First-principles data

Formula	Symmetry	Method	Result
Ba7Rh2O11	I4/mmm, #139	r2SCAN	centroid of the occupied O p-projected density of states -2.37 eV
BaSb	P41212	PBE	formation energy per atom -0.95 eV/atom